Computed values

| formula | symmetry | case | theory | remark | result |
|---|---|---|---|---|---|
| the reaction Al(CH3CH(CH2)CH3)(iPr-amd)* → Al(iPr-amd)* + CH3CH(CH2)CH3* on Al-terminated Ni2Al3(10-11) | - | iPr-amd: N,N'-diisopropylacetamidinate | harmonic transition-state theory on rev-vdW-DF2 | this method missed its lab check on barriers; a much lower path may exist | log10 of the forward rate constant in s⁻¹ (200 °C) 1.5; log10 of the forward rate constant in s⁻¹ (300 °C) 3.9; log10 of the forward rate constant in s⁻¹ (400 °C) 5.6; log10 of the backward rate constant in s⁻¹ (300 °C, per site at unit coverages) 5.2 |
| fourth transition state in the aqueous cleavage of the Si-N bond of SiF3-N(SiH3)2 (a cluster model of silicon nitride) by water (helped by acetic acid) | - | 3 further explicit waters, etchant at 1 mol/L, associative path; at this point: Si-N breaks | B3LYP-D4/C-PCM | - | Si-N distance (bond to the leaving group) 2.365 Å; magnitude of the imaginary frequency 163 cm-1 |
| Al(Me-amd)Cl2 adsorbed on Al/Cu-terminated η2-CuAl(001) (axes b < c < a) | - | Me-amd: N,N'-dimethylacetamidinate | rev-vdW-DF2 | this method missed its lab check | adsorption energy (negative if bound) -2.06 eV; formation energy (against Al(s), CH4(g), NH3(g), HCl(g) and H2(g)) -1.11 eV |
| amorphous ZrSiO4 | - | reaction Si-O + NH3 → Si-NH2 + H-O of one molecule with one Si-O bond, at one 1.64 Å bond picked as typical, with the attacked Si bonded to 4 O, and the leaving O to 2 Si at an angle of 120° to the bond | transition-state theory on r²SCAN+rVV10 | not checked against measurements; a learned potential made the glass; other bonds change too; the search is unsure in glasses with a metal; the highest of 2 saddles; no tunnelling or back reaction | log10 of the rate per bond in s⁻¹ (in equilibrium with the gas at 1 bar, 400 °C) -10.5; log10 of the rate per bond in s⁻¹ (in equilibrium with the gas at 1 bar, 900 °C) -3.9 |
| amorphous Ga-Zn oxide (Ga:Zn = 1:5) | - | Zn atom (bonded to 4 O; 3.35 Å from the defect) at interstitial H (charge -1; as H on metal; nearest metals Zn at 1.7 Å, Ga at 1.8 Å, Zn at 2.2 Å, Zn at 3.0 Å and Zn at 3.1 Å) | DFT-r2SCAN | not checked against measurements; a learned potential made the glass; usually not the lowest form at this charge; without the cell's charged background, about 0.2 eV higher per unit of positive charge; with the core hole its sign may differ | initial-state Zn 1s binding-energy shift (relative to its element's mean in the defect-free film) -0.19 eV; initial-state Zn 1s binding-energy shift (relative to the same atom without the defect) -0.06 eV |
| pristine Co(0001) | - | C atom (bonded to 3 H and Ga, and to Co of the surface) of intact adsorbed GaMe3, coverage 1.19 per nm² | r²SCAN+rVV10 | at best metastable, as a reacted form is lower | shortest bond length C-H 1.09 Å; longest bond length C-H 1.12 Å; bond length C-Ga 2.07 Å; bond length C-Co (to the surface) 2.34 Å; height above the adsorbate-free surface's top heavy atom 2.5 Å |
| the transition state in the aqueous cleavage of the Ge-Ge bond of GeH2(GeH3)-GeH3 (a cluster model of germanium) by HF | - | no further explicit waters, etchant at 1 mol/L, direct path with no adduct; at this point: Ge-F forms, Ge-Ge breaks and H transfer | ωB97M-V/SMD//B3LYP-D4 | - | Ge-Ge Wiberg bond order (bond to the leaving group) 0.35; intrinsic atomic orbital charge on the central Ge 0.44 e; intrinsic atomic orbital charge on the leaving Ge 0.52 e; Ge-F Wiberg bond order (forming bond) 0.06 |
| the reaction Co(CO)3(NO)* → Co(CO)3* + NO* on Co/Si-terminated CoSi(100) precovered with 13.7 Si per nm² | - | 1.17 nm² cell | harmonic transition-state theory on RPBE//rev-vdW-DF2 | the surface itself rearranges; may be too fast, as any rise to the separated fragments isn't counted | log10 of the reaction probability per collision from the gas (300 °C) -4.7 |
| the gas-phase dissociative ionization e⁻ + TeCl(SMe) → TeCl + SMe⁺ (rearranged) + 2 e⁻ | - | - | ωB97M-V//ωB97X-D3(BJ) | not checked against measurements | thermochemical threshold energy at 0 K 10.02 eV |
| a-In-Ga-O (cation ratio In:Ga = 1:5) | - | Ga atom (neighbours O at 1.85, 1.86, 1.89, 1.91 and 2.05 Å; nearest metal Ga at 2.79 Å; 2.59 Å from the defect) at interstitial H (charge +1; as a hydroxyl; nearest metals Ga at 2.3 Å, Ga at 2.6 Å, Ga at 2.8 Å, Ga at 2.8 Å and Ga at 2.8 Å) | HSE06 ΔSCF on r²SCAN geometries | not checked against measurements; a learned potential made the glass; without the cell's charged background, about 0.2 eV higher per unit of positive charge | core-level Ga 2p binding-energy shift (relative to its element's mean in the defect-free film) 0.34 eV |
| hydroxylated h-La2O3(0001) with 10.0 OH nm⁻² | - | C atom (in C2H3O2; bonded to 2 O and C) of the adsorbed product of the step OH* + AcOH → OAc* + H2O, coverage 0.83 per nm² | PBEsol ΔSCF on r²SCAN+rVV10 geometries | not checked against measurements; one of several forms of this termination; the surface is metastable, as it has a lower form; the product may have lower forms; a little less sure, as it converged slowly | core-level C 1s binding-energy shift (relative to C bonded to 2 O and C in gaseous AcOH) -2.67 eV |
| clean (110) facet of RuO2 | - | ordered monolayer of the thiol C6H6S (R-SH → RS* + H*, R = phenyl, H* on a surface anion), 3.4 molecules per nm², 2 per cell | rev-vdW-DF2 | not checked against measurements; r2SCAN+rVV10's magnetism here may be an artefact | work function of the uncoated surface 5.68 eV |
| bond scission in adsorbed C2H6 yielding C2H5* + H* on the Si/Ti-terminated (131) plane of the C54 polymorph of TiSi2 (Miller indices for a < b < c) | - | - | optB88-vdW//rev-vdW-DF2 | the same calculation in rev-vdW-DF2 missed its lab check; the barrier may be too low, as DFT didn't follow the whole path | activation barrier from the adsorbed reactant 0.92 eV; energy of the transition state relative to the gas-phase reactant 0.30 eV |
| near-interface Si dangling bond backed by three O, SiO2 on Si0.75Ge0.25(001) strained to Si | - | 3.6 Å into the amorphous SiO2 from interface 2, total charge 0, reaction: Si• + H2O → Si-OH + H | LC-ωPBE | one path at one site in one model; the bonds that change differ from those named; the released atom ends up bonded, not free; not checked against measurements | energy of the transition state relative to the neutral dangling bond alone and H2O in the gas 0.64 eV; energy of the final state relative to the neutral dangling bond alone and H2O in the gas -1.58 eV |
| MoSi2 | I4/mmm | vacancy-mediated migration of La, on Si's site, paired with a vacancy of Si | DFT-r2SCAN | - | Bader charge of La (in the lowest state) 0.89 e; magnetic moment of La (in the lowest state) 0 μB; relaxation volume (in the lowest state) 12.9 Å³; shortest La-Mo distance (in the lowest state) 2.44 Å; shortest La-Si distance (in the lowest state) 2.75 Å |
| dissociation of Al(acac)(CH3)* into Al(CH3)* and acac* (acac = acetylacetonate) at Rh(100) | - | acac: acetylacetonate | rev-vdW-DF2 | - | Al-O distance in the transition state (breaking bond) 3.57 Å; magnitude of the transition state's imaginary frequency (rigid slab) 80 cm-1; net Bader charge on the adsorbate in the transition state 0.46 e; zero-point correction to the forward barrier -0.04 eV |
| formation of the [Ba(C4H4O6)(OH)(H2O)5]⁻ anion by H⁺ release from aqueous [Ba(C4H4O6)(H2O)6] | - | ligand, in any protonation state: L-tartrate | r²SCAN-D4/SMD//B3LYP-D4 with 12 explicit outer waters | the same calculation in ωB97M-V/SMD missed its lab check; the method's mean absolute error on like measurements is 2.6 log units | pKa at 25 °C 15.4 |
| diffusion of the Si vacancy along the coincidence interface of tetragonal WSi2(110) with Si-terminated 3C-SiC(111) | - | matched at 4:9 surface cells, rotated by 0.2°, SiC strained by -1.7% and -2.5% | DFT-r2SCAN | this method missed its lab check; an idealized interface | segregation energy from the same defect in bulk WSi2 (negative if bound) 0.07 eV |
| a shorted capacitor of polar (Pca21) Hf0.5Zr0.5O2 (001) between RuAl(110) electrodes | - | 8 cation planes thick, ordered alloy, CsCl-type RuAl strained to fit the film, abrupt single-domain model, polarization counted from cubic fluorite, with 1 O removed for each outermost cation at its top interface, polarized toward the top interface | LDA on r²SCAN+rVV10 geometries | not checked against measurements; a band edge may be pinned at the Fermi level | shift of the top interface's electron barrier from the stoichiometric interface's -1.14 eV |
| an O vacancy with added N near the interface of monoclinic HfO2(001) on amorphous SiO2 | - | 0.8 Å into the monoclinic HfO2 from interface 2 | DFT-HSE06 | one site in one model; a metastable level; this method missed its lab check | transition level above valence band of monoclinic HfO2 (+1/0) 2.65 eV; transition level above valence band of monoclinic HfO2 (0/-1) 2.48 eV |
| Rh2Si | Pnma | Co2Si-type structure, axes b < a < c, in shear on (101) along [010], other stresses relaxed | RPBE | - | true shear stress (at 15.8% shear strain) 9.33 GPa; true shear stress (at 17.5% shear strain) 5.83 GPa |
| clean (100) facet of TiN | - | ordered monolayer of the carboxylic acid C12H24O3 (R-COOH → RCOO* + ½ H2, R = 11-hydroxyundecyl), 3.2 molecules per nm², 2 per cell | BEEF-vdW on rev-vdW-DF2 geometries | not checked against measurements | reaction energy per molecule (from the uncoated surface and the gas, negative if favourable) -2.83 eV; work function of the uncoated surface 3.14 eV |
| a shorted capacitor of wurtzite Al0.67Sc0.33N (0001) between Ta-ended TaN(111) electrodes | - | 8 cation planes thick, ordered alloy with zigzag chains of the rarer cation, rock-salt TaN strained to fit the film, abrupt single-domain model, polarized from bottom to top, with one N moved from the film's outermost layer into the electrode at the bottom interface, one per 55 Å², neutral cell | r²SCAN+rVV10 | not checked against measurements; the electrode is strained by up to 5.4%; an electrode reconstructed | energy to move that N into the electrode 1.16 eV; number of electrons that the defect gives the bottom electrode's own atoms (Bader) -0.95; number of electrons that the defect gives the top electrode's own atoms (Bader) 0.05; Bader charge of the moved N -1.69 e; depth of the moved N past the electrode's first metal plane 1.31 Å |
| alpha-Al2O3 | - | Si-Y pair (Si_{Al}–Y_{Al}), charge 0, spin 1/2, about C3 symmetry, nucleus: O with 1 Si at 1.71 Å and 3 Al at 1.90 to 2.11 Å, 1.71 Å from the atom with the most spin, mean of 3 alike | r²SCAN on HSE06 geometries | this charge is never the stable one; in a test radical the isotropic part was over 25% off the all-electron value | isotropic ¹⁷O hyperfine coupling a -41.7 MHz; axial ¹⁷O hyperfine coupling b (A∥ = a + 2b) -5.01 MHz |
| Cl⁻ production by DEA to gas-phase SbCl2(NiPr2) with SbCl(NiPr2) as the neutral fragment | - | - | ωB97M-V//ωB97X-D3(BJ) | not checked against measurements | thermochemical threshold energy at 0 K -0.07 eV |
| a-In-Zn-O (cation ratio In:Zn = 1:3) | - | O atom (bonded to 3 In and 1 Zn; 3.23 Å from the defect) at an O vacancy holding one H (charge +1; as H on metal; the missing O was bonded to 1 In and 3 Zn; nearest metals Zn at 1.8 Å, Zn at 2.0 Å, In at 2.4 Å, Zn at 2.5 Å and Zn at 3.0 Å) | HSE06 on r²SCAN geometries | such values missed their lab check; a learned potential made the glass; the sign means little, as η is near 1 | quadrupole coupling C_Q of ¹⁷O -1.94 MHz |
| β-N4Si3 | P63/m | Pd atom occupying a Si lattice site (Pd_{Si}), charge -3, spin 1/2, about C1 symmetry, nucleus: N with 3 Si at 1.72 to 1.77 Å, 3.14 Å from the atom with the most spin | DFT-HSE06 | - | principal ¹⁴N hyperfine value (smallest in size) 3.76 MHz; principal ¹⁴N hyperfine value (middle in size) 3.79 MHz; principal ¹⁴N hyperfine value (largest in size) 6.83 MHz; core-polarization part of the isotropic ¹⁴N hyperfine coupling -0.83 MHz |
| polar orthorhombic Hf0.5Zr0.5O2 (space group Pca2_1) with 3.12% of the cations replaced by Sc and 1.56% of the anions replaced by H | - | stress-free, one quasi-random Zr16Hf15ScO63H cell | r²SCAN+rVV10 | - | effective coordination number of O 3.4; mean bond length of O 2.136 Å; effective coordination number of H 3.0; mean bond length of H 2.182 Å |
| a shorted capacitor of wurtzite Al0.67Sc0.33N (0001) between Pt(111) electrodes | - | 8 cation planes thick, ordered alloy with zigzag chains of the rarer cation, fcc Pt strained to fit the film, single domain, with 1/3 O added for each outermost cation at its top interface, polarized away from the top interface | LDA on r²SCAN+rVV10 geometries | the same calculation in HSE06 missed its lab check; an interface reacted | electron barrier (interface that the polarization points away from) 1.22 eV; electron barrier (interface that the polarization points toward) 1.85 eV; hole barrier (interface that the polarization points away from) 1.66 eV; hole barrier (interface that the polarization points toward) 1.03 eV |
| Co(CH2CHCH2)(CO)3 + SiH(CH3)3 → CoH(CO)3 + Si(CH2CHCH2)(CH3)3 (gas-phase ligand exchange) | - | - | ωB97X-D3(BJ) | - | Co-H distance (new bond in the first product) 1.50 Å; Co-H Mayer bond order (new bond in the first product) 0.70; Hirshfeld charge on the Co in the first product -0.07 e; Si-C distance (new bond in the second product) 1.89 Å; Si-C Mayer bond order (new bond in the second product) 1.03; Hirshfeld charge on the Si in the second product 0.39 e |
| the reactant complex of the gas-phase protolysis Nb((CH3)3CN)(N(CH3)2)3 + CH3CH(CH3)OH → Nb(CH3CH(CH3)O)((CH3)3CN)(N(CH3)2)2 + HN(CH3)2 | - | singlet | PW6B95-D3(BJ)//ωB97X-D3(BJ) | not checked against measurements | enthalpy at 298 K relative to the separated reactants -35.0 kJ/mol |
| α-cristobalite SiO2(101) with 4.9 single silanols per nm² | - | C atom (in C2H7Cl2HfN2; bonded to 3 H and N; one of 2 alike) of the adsorbed product of the step O-HfCl3* + Me2NNH2 → O-HfCl2(NHNMe2)* + HCl (earlier: HfCl4 binds at O-H and loses Cl as HCl), coverage 0.61 per nm² | PBEsol ΔSCF on r²SCAN+rVV10 geometries | its lab check passed, but had no case like this; the product may have lower forms | core-level C 1s binding energy (from the vacuum level of the adsorbate-free surface, calibrated to one measured line) 290.87 eV |